Computed values

r2SCAN+rVV10 predicts that Sr2OI2 (Ibam, orthorhombic) has a number of electrons in occupied 2p states per O atom of 5.4, an oxygen 2p band centre (filled states only, valence band top at zero) of -0.70 eV, a number of electrons in occupied 5p states per I atom of 5.7 and an iodine 5p band centre (filled states only, valence band top at zero) of -1.67 eV.
HSE06 gives ScCo2CP (Cmcm) a computed band gap Eg of 0.00 eV.